HSE gives Cs₉(CN)₂I₇ (Immm) a theoretical energy gap of 5.07 eV.
r²SCAN predicts that Pd₃Te₂ (Cmcm) has a shear modulus of elasticity of 27 GPa and a Young's modulus of elasticity of 76 GPa.
r2SCAN+rVV10 gives LaAsS (Pnma) a bulk elastic modulus of 75 GPa.
r2SCAN+rVV10 gives LaGeO₂(PO₄) (P2₁) a theoretical energy gap of 4.80 eV.
r²SCAN predicts that Sr3La2As4 (Pnma) (no spin) has an E_f of -1.52 eV/atom.
HSE predicts that PbSnTe₂ (Fd-3m) (remark: without spin-orbit coupling) has a theoretical energy gap of 0.64 eV.
r²SCAN gives Y₄AgGa₃ (P2₁/m) a cell volume per atom of 24.2 Å³ per atom.
r²SCAN predicts that BaAgZnO₃ (P2₁/c) has a cell volume per atom of 16.2 Å³ per atom.
r2SCAN+rVV10 gives Mg₄BAsSe₄ (Cmc2₁) a magnetic moment per atom of 0.00 μB/atom.
r²SCAN gives V3Mn3Fe4Si2C2 (F-43m) a largest atomic magnetic moment of 2.21 μB, a volume magnetization μ0M of 0.89 T, a spin polarization ratio at the Fermi energy (absolute value) of 41 % and an energy gain of the FM state over the most stable alternative spin configuration of 10 meV per magnetic atom.
diffusion Monte Carlo on cohesion (with LDA's fixed nodes, against r2SCAN) predicts that Cs₂SiAs₂ (Ibam) has a DMC correction to E_coh of 0.02 eV/atom.
r²SCAN gives a (001)-oriented surface of V₆InSn (Amm2) a surface energy σ of 1.61 J m⁻².
r²SCAN gives Pd₂HfO₅ (Pm) a cell volume per atom of 11.8 Å³ per atom.
r2SCAN+rVV10 predicts that MnFeSe₂I (C2/m) has a crystallographic density Dx of 5.16 g/cc, a signed distance to the hull of all other phases (positive above) of 125 meV/atom and a crystal binding energy relative to isolated atoms of 3.55 eV/atom.
HSE gives Cu₂MnCl₄ (I-42m) an E_f of -1.05 eV/atom.
r2SCAN+rVV10 gives Ag₃PtSbTe₄ (Pca2₁) an E_f of -0.16 eV/atom.
r²SCAN predicts that MnFeCo₂ (P4/mmm) has a cell volume per atom of 11.5 Å³ per atom.
r2SCAN+U predicts that InVO₃ (Pnma) has a largest altermagnetic splitting between spin-up and spin-down bands of 0.04 eV, an average altermagnetic spin splitting of 0.007 eV and an E(lowest non-altermagnetic order) − E(lowest altermagnetic order) of 0.4 meV per magnetic atom.
r²SCAN predicts that a (210)-oriented surface of InTi₂Se₄ (Fd-3m) (remark: perhaps lowered by a distortion) has a surface energy σ of 0.42 J m⁻².
r2SCAN+rVV10 predicts that PdC (F-43m) has a cell volume per atom of 12.7 Å³ per atom.
r²SCAN gives Si₂B₁₁P (Cmc2₁) a theoretical energy gap of 2.81 eV.
r²SCAN gives CuHg₃AlO₅ (P2₁) an E_f of -1.16 eV/atom.
r²SCAN predicts that a (111)-oriented surface of cubic lithium sulfide has a surface energy σ of 0.39 J m⁻².
r2SCAN+U gives Ni₂ZrO₄ (P4₁) a largest atomic magnetic moment of 1.67 μB, a volume magnetization μ0M of 0.00 T and an energy gain of the FM state over the most stable alternative spin configuration of -12 meV per magnetic atom.